Calculated properties

Compound; Space group; Theory; G [GPa]; Elastic modulus [GPa]; Poisson coefficient; Crystal density [g/cc]; Bulk modulus of elasticity [GPa]; Universal anisotropy
vanadium(III) orthophosphate (VPO₄); Pnma, No. 62; r2SCAN+U; 68.5; 172; 0.26; 3.67; 115; 0.26
Y₃Rh₂IrZn₃; P-62m, No. 189; r²SCAN; 38.0; 102; 0.35; 8.44; 111; 0.27